Calculated properties

| Compound | Symmetry | Case | Method | Remark | Result | experimental value |
|---|---|---|---|---|---|---|
| AlLa6Mg | P4/mmm | neutral magnesium vacancy defect, periodic cell with 32 atoms | r²SCAN | - | density of states within about 0.4 eV of the Fermi level 1.314 states/eV per atom | - |
| TiVO4 | Pc | neutral O interstitial, 36-atom cell | GGA-PBE | - | density of states within about 0.4 eV of the Fermi level 0.313 states/eV per atom; spin polarisation near the Fermi level 87.42 %; net spin moment of the cell 6 μB; largest spin moment on one atom 0.853 μB | - |
| As2CaPd2 | I4/mmm | neutral arsenic antisite on the calcium site, periodic cell with 25 atoms | r²SCAN | - | density of states within about 0.4 eV of the Fermi level 0.382 states/eV per atom | - |
| Si2V | P3112 | substitutional zinc impurity at the silicon site, 1 of 18 replaced | r²SCAN | - | density of states within about 0.4 eV of the Fermi level 0.420 states/eV per atom | - |
| BiCu2Sb | P-6m2 | with -2% equibiaxial strain applied parallel to (0001) | GGA-PBE | - | density of states within about 0.4 eV of the Fermi level 0.417 states/eV per atom | - |
| Hf2N7Ti5 | C2/m | - | GGA-PBE | - | density of states within about 0.4 eV of the Fermi level 0.398 states/eV per atom | - |
| ordered Hf0.5Ti0.5N | P4/mmm | neutral titanium vacancy defect, periodic cell with 32 atoms | revTPSS | - | density of states within about 0.4 eV of the Fermi level 0.381 states/eV per atom | - |
| PbCd2Sn2S5 | I4/mmm | - | GGA-PBE | - | density of states within about 0.4 eV of the Fermi level 0.059 states/eV per atom | - |
| ordered TaMoS0.5Se3.5 | P3m1 | substitutional arsenic impurity at the selenium site (site 4 of 7), 14.3% As doping | optB88-vdW | doubtful | density of states within about 0.4 eV of the Fermi level 0.564 states/eV per atom | - |
| Au | - | - | WC | - | density of states within about 0.4 eV of the Fermi level 0.307 states/eV per atom | - |
| C5Hf2TaW2 | C2/m | - | rev-vdW-DF2 | - | density of states within about 0.4 eV of the Fermi level 0.288 states/eV per atom | - |
| InPbTe2 | R-3m | - | GGA-PBE | - | density of states within about 0.4 eV of the Fermi level 0.443 states/eV per atom | - |
| Bi4SeS | P-3m1 | - | vdW-DF2 | - | density of states within about 0.4 eV of the Fermi level 0.434 states/eV per atom | - |
| NZr | I4/mmm | neutral zirconium vacancy defect, biaxially strained by +3% in the (001) plane, cell of 32 atoms | GGA-PBE | - | density of states within about 0.4 eV of the Fermi level 0.343 states/eV per atom | - |
| hollandite Ir4KO8 | I4/m | - | PW91 | doubtful | density of states within about 0.4 eV of the Fermi level 0.537 states/eV per atom | - |
| Hf4TiC5 | R-3m | B substituting for C (site 3 of 3), 20% B | r²SCAN | - | density of states within about 0.4 eV of the Fermi level 0.174 states/eV per atom | - |
| A15 Mo3Si | - | neutral silicon vacancy defect, periodic cell with 32 atoms | r²SCAN | - | density of states within about 0.4 eV of the Fermi level 0.440 states/eV per atom | - |
| Ga2IrLi | I4/mmm | with +1.5% equibiaxial strain applied parallel to (001) | LDA | - | density of states within about 0.4 eV of the Fermi level 0.377 states/eV per atom | - |
| Mo2ReS8Ti | Pmm2 | neutral sulfur antisite on the molybdenum site (site 2 of 2), periodic cell with 24 atoms | optB88-vdW | - | density of states within about 0.4 eV of the Fermi level 0.392 states/eV per atom | - |
| ordered Zr0.5Ti0.5N | C2/m | substitutional hafnium impurity at the zirconium site (site 2 of 2), 16.7% Hf doping | r²SCAN | - | density of states within about 0.4 eV of the Fermi level 0.385 states/eV per atom | - |
| HfS4W | Imma | - | r²SCAN | - | density of states within about 0.4 eV of the Fermi level 0.454 states/eV per atom | - |
| Se8SnTaTi2 | P2/m | - | r²SCAN | - | density of states within about 0.4 eV of the Fermi level 0.295 states/eV per atom | - |
| CHf2N2Ti | P3m1 | substitutional sulfur impurity at the carbon site, 1 of 4 replaced | GGA-PBEsol | - | density of states within about 0.4 eV of the Fermi level 0.301 states/eV per atom | - |
| Mo5P7TaW | P3m1 | neutral tantalum antisite on the phosphorus site (site 3 of 7), periodic cell with 42 atoms | r²SCAN | - | density of states within about 0.4 eV of the Fermi level 0.404 states/eV per atom | - |
| C7NbTa6 | Immm | - | r²SCAN | - | density of states within about 0.4 eV of the Fermi level 0.307 states/eV per atom | - |
| MoTe2 | - | substitutional bismuth impurity at the molybdenum site in a sheet, 25% Bi doping | r²SCAN | - | density of states within about 0.4 eV of the Fermi level 0.385 states/eV per atom | - |
| C3GePb2Si2 | Fmm2 | - | GGA-PBEsol | - | density of states within about 0.4 eV of the Fermi level 0.293 states/eV per atom | - |
| Ge2W | I4/mmm | substitutional aluminum impurity at the germanium site, 1 of 18 replaced | optB88-vdW | - | density of states within about 0.4 eV of the Fermi level 0.289 states/eV per atom | - |
| TiTaMo2 | Fm-3m | - | GGA-PBEsol | - | density of states within about 0.4 eV of the Fermi level 1.078 states/eV per atom | - |
| Si4TaTi | Amm2 | neutral titanium vacancy defect, periodic cell with 30 atoms | GGA-PBE | - | density of states within about 0.4 eV of the Fermi level 0.322 states/eV per atom | - |
| ordered Hf0.5Zr0.5NbN2 | Pmm2 | - | LDA | - | density of states within about 0.4 eV of the Fermi level 0.363 states/eV per atom | - |
| Ni | Fm-3m | - | GGA-PBEsol | - | density of states within about 0.4 eV of the Fermi level 1.561 states/eV per atom; spin polarisation near the Fermi level -68.08 %; largest spin moment on one atom 0.693 μB | ordered moment = 0.6 μB (fcc, for Ni, 0 K, neutron diffraction) |